K3Ta4O12 (Im-3m), ion: O, by: vacancy, directions: 1 by a search for hops corrected in HSE06 (with a learned potential, which alone relaxed some or all structures) → migration barrier for O by vacancies along the easiest path, by HSE06 0.70 eV
hexagonal BaTiO3 (P63/mmc), (10-13) surface by band alignment (HSE06, as a correction to r²SCAN+rVV10) (remark: the crystal distorts in a learned potential) → limiting barrier from rutile TiO2 by HSE06 -1.65 eV, barrier for holes from rutile TiO2 by HSE06 -1.65 eV, barrier for electrons from rutile TiO2 by HSE06 at the most stable face 1.59 eV
chalcopyrite GaAlN2, (110) slab by r2SCAN (remark: on (110), with the saddle 0.03 eV below the gas) → barrier to splitting gaseous H2 in r2SCAN 0 eV
ThAl3 intermetallic (#194), (0001) slab by r2SCAN → work function 3.83 eV
copper gallium aluminum sulfide Cu2GaAlS4 (#82) by HSE06 with spin-orbit coupling where it matters, at 300 K → density-of-states mass of the holes in HSE06 1.11 mₑ
lithium uranium oxide Li3UO4 (#139) by r²SCAN+U → bulk modulus 104 GPa
silver zinc gallium selenide AgZn2GaSe4 (#121), (001) slab by r2SCAN → surface energy 0.46 J/m²
Cd2Zn2Te3Se (C2), interstitial Li by r²SCAN+rVV10 → volume that one added Li atom takes up 19.1 Å³, change of the cell's net moment with one Li atom added 0.00 μB
Hf3O3N2 (#63) by HSE06 → calculated band gap 4.58 eV
Sc2NiAl4Si2 (I4/mmm) by r²SCAN+rVV10 → energy of formation -0.60 eV per atom
CaLa8Ir4 (C2/m) by r2SCAN → bulk modulus 35 GPa
rubidium zinc phosphide RbZn4P3 (#123), neutral point defect V_Zn by r2SCAN → change of the net moment by a vacancy 0.00 μB
In4As3Se (#221) by r²SCAN+rVV10 → net moment 0.00 μB per atom
Ca3Cu4 intermetallic (#71) by r2SCAN → volume 21.8 Å³ per atom
zirconium rhodium boride ZrRh3B (#221), (100) slab by RPBE → adsorption energy of H by RPBE -0.51 eV, adsorption energy of S by RPBE -2.80 eV, adsorption energy of H less that of S by RPBE 2.30 eV
Sr3Ag2Ga9 intermetallic (#71) by r2SCAN → net moment 0.00 μB per atom
Na2AgF4 (P21/c) by r2SCAN → volume 13.4 Å³ per atom
lead cadmium niobium oxide Pb3CdNb2O9 (#8) by r2SCAN → calculated least direct gap 3.13 eV
KPrCdTe3 (Cmcm) by r²SCAN+rVV10 → volume 35.4 Å³ per atom
barium uranium oxide Ba2UO5 (#15) by r2SCAN → volume 18.3 Å³ per atom
B2 TiRu (#221) by r2SCAN → mean linear thermal expansion at 300 K in the full quasi-harmonic approximation by r2SCAN 6.5 10⁻⁶/K, share of the positive part of the expansion at 300 K that modes with a negative Grüneisen parameter cancel, by r2SCAN 0.00 %
LiGeON (#29) by r²SCAN+rVV10 → shear modulus 69 GPa, Young's modulus 168 GPa
Os2Pt intermetallic (#63), (010) slab by r2SCAN → adsorption energy of H by r2SCAN -0.42 eV, adsorption energy of S by r2SCAN -2.16 eV, adsorption energy of H less that of S by r2SCAN 1.73 eV
GeVF5 (#15) by r2SCAN → volume 14.0 Å³ per atom
thorium nickel silicide ThNi5Si3 (#62), (102) slab, no spin by r2SCAN → surface energy 1.99 J/m²
Hf2Nb2Rh (I4/mmm) by PBEsol → volume 17.8 Å³ per atom
Y8C3O2 (#12) by r²SCAN+rVV10 → net moment 0.00 μB per atom
La5Sb4S (#87), (001) slab by r²SCAN+rVV10 → surface energy 0.67 J/m²
LaAsO4 (P21/c) by r²SCAN+rVV10 → volume 12.9 Å³ per atom
CaMg15Te8S8 (C2) by HSEsol → calculated band gap 3.29 eV
cadmium zinc telluride CdZn4Te5 (#82) by r2SCAN → electronic permittivity by r2SCAN 7.79
magnesium cadmium zinc selenide MgCdZn2Se4 (#82) by r²SCAN+rVV10, without spin-orbit coupling, averaged at 300 K, over all directions → mean hole mass 0.83 mₑ